Measurements on LaCuOS (P4/nmm) find a band gap of 3.1 eV (ZrCuSiAs type, direct). When tetragonal LaCuOS (space group P4/nmm) is calculated with AM05, the theoretical lowest direct band-gap energy E_dir is 1.631 eV.

When tetragonal tungsten selenide WSe3 (space group P4/ncc) (-1% biaxial strain in the (001) plane) is calculated with PBE+D3(BJ), the theoretical lowest direct band-gap energy E_dir is 0.377 eV.